Measurements on Nb2CP (P63/mmc) find a density of 7.09 g/cm³ (theoretical density from lattice parameters).
Task: estimate the r²SCAN result for Nb2CP [P63/mmc].
Answer: shear modulus 147 GPa, elastic modulus 365 GPa, transverse contraction ratio 0.24, mass density 6.96 g/cm^3, bulk modulus of elasticity 232 GPa and AU 0.30